DFT results

1. non-polar orthorhombic (Pbcn) Hf0.5Zr0.5O2 with Ce on 6.25% of the cation sites, clamped to the polar phase's (001) plane at -3% biaxial strain, in its own lowest orientation, one quasi-random Hf15Zr15Ce2O64 cell: r2SCAN+rVV10 effective coordination number of O 2.9, mean bond length of O 2.082 Å